Computed values

Task: estimate the r²SCAN result for a Zn atom (with a share of the trapped electrons; neighbours O at 1.92, 2.03 and 2.11 Å; nearest metal In at 2.49 Å; 4.28 Å from the defect) at interstitial H (charge -1; as a hydroxyl; nearest metals In at 2.3 Å, In at 2.5 Å, Zn at 2.5 Å, Zn at 2.6 Å and Zn at 2.7 Å) in amorphous multicomponent oxide with In, Ga and Zn cations in a mole ratio of 2:1:3 (remark: a learned potential made the glass; metals trap two of the electrons, and in HSE06 such forms are almost never as stable as charge +1).
Answer: excess s-electron population in the atomic sphere over that of the same atom in the absence of the defect 0.06

Task: estimate the r²SCAN result for an In atom (with a share of the trapped electrons; neighbours O at 2.11, 2.21, 2.27 and 2.59 Å; H at 2.08 Å; nearest metal In at 2.84 Å; 1.55 Å from the defect) at an O vacancy holding one H (charge -1; as H on metal; the missing O was bonded to 2 In and 1 Zn; nearest metals In at 1.5 Å, In at 1.8 Å, Zn at 2.1 Å, Ga at 3.3 Å and Zn at 3.5 Å) in amorphous InGaZnO4 of low density (5.24 g/cm³) (remark: a learned potential made the glass; it may ionize in a larger cell; metals trap two of the electrons, and in HSE06 such forms are almost never as stable as charge +1).
Answer: excess s-electron population in the atomic sphere over that of the same atom in the absence of the defect 0.06

Q: What does r²SCAN give for an In atom (with a share of the trapped electrons; neighbours O at 2.11, 2.15, 2.17 and 2.23 Å; nearest metal In at 2.93 Å; 2.76 Å from the defect) at interstitial H (charge -1; as a hydroxyl; nearest metals In at 2.5 Å, In at 2.7 Å, In at 2.8 Å, Ga at 2.8 Å and Ga at 2.9 Å) in amorphous multicomponent oxide with In, Ga and Zn cations in a mole ratio of 10:1:1 (remark: a learned potential made the glass; it may ionize in a larger cell; metals trap two of the electrons, and in HSE06 such forms are almost never as stable as charge +1)?
A: The excess s-electron population in the atomic sphere over that of the same atom in the absence of the defect is 0.09.

Task: estimate the r²SCAN result for a Zn atom (with a share of the trapped electrons; neighbours O at 1.93, 1.97 and 2.16 Å; nearest metal Ga at 2.37 Å; 4.59 Å from the defect) at an O vacancy holding one H (charge -1; as H on metal; the missing O was bonded to 2 Ga and 1 Zn; nearest metals Zn at 1.8 Å, Ga at 1.8 Å, Ga at 2.4 Å, Ga at 3.0 Å and Ga at 3.2 Å) in amorphous Ga-Zn mixed oxide with a molar Ga-to-Zn ratio of 2:1 (remark: a learned potential made the glass; it may ionize in a larger cell; metals trap two of the electrons).
Answer: excess s-electron population in the atomic sphere over that of the same atom in the absence of the defect 0.10

Q: What does r²SCAN give for an In atom (with a share of the trapped electrons; neighbours O at 2.16, 2.17, 2.24 and 2.31 Å; nearest metal Ga at 2.94 Å; 1.8 Å from the defect) at an O vacancy holding one H (charge -1; as H on metal; the missing O was bonded to 1 In and 2 Ga; nearest metals In at 1.8 Å, Ga at 1.8 Å, Ga at 2.4 Å, Ga at 3.2 Å and Ga at 3.3 Å) in amorphous multicomponent oxide with In, Ga and Zn cations in a mole ratio of 1:4:1 (remark: a learned potential made the glass; metals trap two of the electrons, and in HSE06 such forms are almost never as stable as charge +1)?
A: The excess s-electron population in the atomic sphere over that of the same atom in the absence of the defect is 0.12.

Task: estimate the r²SCAN result for a Ga atom (with a share of the trapped electrons; neighbours O at 1.86, 1.87 and 1.96 Å; nearest metal Zn at 2.46 Å; 1.39 Å from the defect) at an O vacancy (charge 0; the missing O was bonded to 1 Ga and 3 Zn; nearest metals Ga at 1.4 Å, Zn at 1.7 Å, Zn at 1.8 Å, Zn at 2.5 Å and Zn at 3.5 Å) in amorphous multicomponent oxide with In, Ga and Zn cations in a mole ratio of 1:3:6 (remark: a learned potential made the glass).
Answer: excess s-electron population in the atomic sphere over that of the same atom in the absence of the defect 0.10